DFT results

Crystal  Symmetry  Functional  Result
Ge2 Ir3 La1  P6/mmm  r²SCAN  unscreened free-electron (Drude) plasma energy 5.09 eV; lowest unscreened intraband plasma energy over electric-field directions 2.94 eV; lowest plasmon frequency 15.03 eV; Q$_{LSP}$ (−ε′/ε″) at 633 nm 0.11; opaque-surface solar absorptance α$_{sol}$ 40 %; visible light transmission (VLT) through a 10 nm film 26 %
Zr$_{2}$AlN MAX phase  -  r²SCAN  unscreened free-electron (Drude) plasma energy 4.08 eV; lowest unscreened intraband plasma energy over electric-field directions 3.68 eV; lowest plasmon frequency 15.02 eV; opaque-surface solar absorptance α$_{sol}$ 46 %; visible light transmission (VLT) through a 10 nm film 21 %; spectral extent of optical hyperbolicity 0.00 eV
Zr6SnBi2  P-62m  r²SCAN  unscreened free-electron (Drude) plasma energy 1.64 eV; lowest plasmon frequency 16.33 eV; Q$_{LSP}$ (−ε′/ε″) at 633 nm 0.48; opaque-surface solar absorptance α$_{sol}$ 45 %; visible light transmission (VLT) through a 10 nm film 37 %; spectral extent of optical hyperbolicity 0.00 eV
S6 Sc3 Y2  C2/m  r²SCAN  unscreened free-electron (Drude) plasma energy 4.25 eV; lowest unscreened intraband plasma energy over electric-field directions 3.84 eV; lowest plasmon frequency 2.07 eV; width of the transparent window on the high-energy side of the plasmon 0.00 eV; Q$_{LSP}$ (−ε′/ε″) at 633 nm 0.21; opaque-surface solar absorptance α$_{sol}$ 54 %
La5Sb2AsN  P4/mmm  r2SCAN+rVV10  unscreened free-electron (Drude) plasma energy 2.91 eV; lowest unscreened intraband plasma energy over electric-field directions 1.52 eV; lowest plasmon frequency 12.21 eV; opaque-surface solar absorptance α$_{sol}$ 62 %; visible light transmission (VLT) through a 10 nm film 44 %; spectral extent of optical hyperbolicity 0.00 eV
Mo1 Ta2 W1  Fm$\bar{3}$m  r²SCAN  unscreened free-electron (Drude) plasma energy 7.95 eV; lowest plasmon frequency 15.03 eV; Q$_{LSP}$ (−ε′/ε″) at 633 nm 0.18; opaque-surface solar absorptance α$_{sol}$ 34 %; visible light transmission (VLT) through a 10 nm film 27 %; average interband dielectric loss factor ε″ over the 800–2500 nm band 26
Sc3NiRu2Ga3  P-62m  r²SCAN  unscreened free-electron (Drude) plasma energy 3.95 eV; lowest unscreened intraband plasma energy over electric-field directions 3.13 eV; lowest plasmon frequency 14.73 eV; opaque-surface solar absorptance α$_{sol}$ 39 %; visible light transmission (VLT) through a 10 nm film 22 %; spectral extent of optical hyperbolicity 0.00 eV
Eu1 Tl2 Y1  P4/mmm  r²SCAN  unscreened free-electron (Drude) plasma energy 4.27 eV; lowest unscreened intraband plasma energy over electric-field directions 3.80 eV; lowest plasmon frequency 10.65 eV; Q$_{LSP}$ (−ε′/ε″) at 633 nm 0.24; opaque-surface solar absorptance α$_{sol}$ 39 %; visible light transmission (VLT) through a 10 nm film 22 %
WNi2Si3  Pmc21  r²SCAN  unscreened free-electron (Drude) plasma energy 3.62 eV; lowest unscreened intraband plasma energy over electric-field directions 1.59 eV; lowest plasmon frequency 21.09 eV; opaque-surface solar absorptance α$_{sol}$ 51 %; visible light transmission (VLT) through a 10 nm film 26 %; spectral extent of optical hyperbolicity 0.49 eV
B  P42/nnm  r²SCAN  unscreened free-electron (Drude) plasma energy 2.98 eV; lowest unscreened intraband plasma energy over electric-field directions 2.39 eV; opaque-surface solar absorptance α$_{sol}$ 53 %; visible light transmission (VLT) through a 10 nm film 71 %; spectral extent of optical hyperbolicity 0.00 eV; average interband dielectric loss factor ε″ over the 800–2500 nm band 21
Ag1 In1 Mg1  P$\bar{6}$m2  r²SCAN  unscreened free-electron (Drude) plasma energy 7.05 eV; lowest unscreened intraband plasma energy over electric-field directions 6.52 eV; lowest plasmon frequency 10.04 eV; Q$_{LSP}$ (−ε′/ε″) at 633 nm 0.65; opaque-surface solar absorptance α$_{sol}$ 23 %; visible light transmission (VLT) through a 10 nm film 13 %
Ag1 Mg1 Sc1 Zr1  P4mm  r²SCAN  unscreened free-electron (Drude) plasma energy 3.77 eV; lowest unscreened intraband plasma energy over electric-field directions 2.96 eV; lowest plasmon frequency 12.17 eV; Q$_{LSP}$ (−ε′/ε″) at 633 nm 0.49; opaque-surface solar absorptance α$_{sol}$ 36 %; visible light transmission (VLT) through a 10 nm film 23 %
Ba2 Zn3  Cmce  r²SCAN  unscreened free-electron (Drude) plasma energy 3.02 eV; lowest unscreened intraband plasma energy over electric-field directions 2.47 eV; lowest plasmon frequency 8.96 eV; Q$_{LSP}$ (−ε′/ε″) at 633 nm 0.25; opaque-surface solar absorptance α$_{sol}$ 38 %; visible light transmission (VLT) through a 10 nm film 30 %
Ag1 Pd1 Te4  P2/m  r2SCAN+rVV10  unscreened free-electron (Drude) plasma energy 5.51 eV; lowest unscreened intraband plasma energy over electric-field directions 3.59 eV; lowest plasmon frequency 16.57 eV; Q$_{LSP}$ (−ε′/ε″) at 633 nm 0.91; opaque-surface solar absorptance α$_{sol}$ 27 %; visible light transmission (VLT) through a 10 nm film 23 %
Mn1 Pt1 Rh1 Sc1  F$\bar{4}$3m  r²SCAN  unscreened free-electron (Drude) plasma energy 4.34 eV; lowest plasmon frequency 11.95 eV; Q$_{LSP}$ (−ε′/ε″) at 633 nm 0.36; opaque-surface solar absorptance α$_{sol}$ 41 %; visible light transmission (VLT) through a 10 nm film 36 %; average interband dielectric loss factor ε″ over the 800–2500 nm band 41
Al1 O8 Pt3  R$\bar{3}$m  r2SCAN+rVV10  unscreened free-electron (Drude) plasma energy 0.66 eV; lowest unscreened intraband plasma energy over electric-field directions 0.39 eV; lowest plasmon frequency 8.88 eV; opaque-surface solar absorptance α$_{sol}$ 80 %; visible light transmission (VLT) through a 10 nm film 86 %; spectral extent of optical hyperbolicity 0.00 eV
LaIrAs  P63/mmc  r²SCAN  unscreened free-electron (Drude) plasma energy 4.39 eV; lowest unscreened intraband plasma energy over electric-field directions 2.97 eV; lowest plasmon frequency 13.98 eV; opaque-surface solar absorptance α$_{sol}$ 48 %; visible light transmission (VLT) through a 10 nm film 39 %; spectral extent of optical hyperbolicity 0.00 eV
Al1 La1 Y1 Zn1  F$\bar{4}$3m  r²SCAN  unscreened free-electron (Drude) plasma energy 3.24 eV; lowest plasmon frequency 12.28 eV; opaque-surface solar absorptance α$_{sol}$ 43 %; visible light transmission (VLT) through a 10 nm film 19 %; average interband dielectric loss factor ε″ over the 800–2500 nm band 27
Ag2 Zn1  C2/c  r²SCAN  unscreened free-electron (Drude) plasma energy 8.22 eV; lowest unscreened intraband plasma energy over electric-field directions 7.87 eV; Q$_{LSP}$ (−ε′/ε″) at 633 nm 3.4; opaque-surface solar absorptance α$_{sol}$ 14 %; visible light transmission (VLT) through a 10 nm film 36 %; spectral extent of optical hyperbolicity 0.00 eV
Ga1 Sr3 Zn2  P4/mmm  r²SCAN  unscreened free-electron (Drude) plasma energy 4.58 eV; lowest unscreened intraband plasma energy over electric-field directions 4.07 eV; lowest plasmon frequency 10.39 eV; Q$_{LSP}$ (−ε′/ε″) at 633 nm 0.70; opaque-surface solar absorptance α$_{sol}$ 32 %; visible light transmission (VLT) through a 10 nm film 38 %
SrAmVO4  I4mm  r2SCAN+U  unscreened free-electron (Drude) plasma energy 1.34 eV; lowest unscreened intraband plasma energy over electric-field directions 0.30 eV; lowest plasmon frequency 1.65 eV; width of the transparent window on the high-energy side of the plasmon 1.53 eV; opaque-surface solar absorptance α$_{sol}$ 74 %; visible light transmission (VLT) through a 10 nm film 96 %
Ba2Au3In4Bi  P-4m2  r²SCAN  unscreened free-electron (Drude) plasma energy 3.30 eV; lowest unscreened intraband plasma energy over electric-field directions 1.87 eV; lowest plasmon frequency 10.36 eV; Q$_{LSP}$ (−ε′/ε″) at 633 nm 0.26; opaque-surface solar absorptance α$_{sol}$ 38 %; visible light transmission (VLT) through a 10 nm film 27 %
Ge2 Pt3 Sr1  P6/mmm  r²SCAN  unscreened free-electron (Drude) plasma energy 5.75 eV; lowest unscreened intraband plasma energy over electric-field directions 4.30 eV; lowest plasmon frequency 15.20 eV; Q$_{LSP}$ (−ε′/ε″) at 633 nm 0.62; opaque-surface solar absorptance α$_{sol}$ 37 %; visible light transmission (VLT) through a 10 nm film 39 %
Hf1 Si1 Zn2  P4/mmm  r²SCAN  unscreened free-electron (Drude) plasma energy 6.32 eV; lowest unscreened intraband plasma energy over electric-field directions 5.60 eV; lowest plasmon frequency 16.58 eV; opaque-surface solar absorptance α$_{sol}$ 41 %; visible light transmission (VLT) through a 10 nm film 21 %; spectral extent of optical hyperbolicity 0.00 eV